DFT results

## clean Cu(111), surface Cu atom (bonded to 9 Cu, and to F of the adsorbate; level with the adsorbate-free surface's top heavy atom; one of 3 alike) beside adsorbed atomic F, at a coverage of 1.14/nm²
r2SCAN+rVV10 results
smallest bonded Cu–Cu distance: 2.46 Å
maximum bond distance r_max(Cu–Cu): 2.63 Å
Cu–F bond length to the adsorbate: 2.07 Å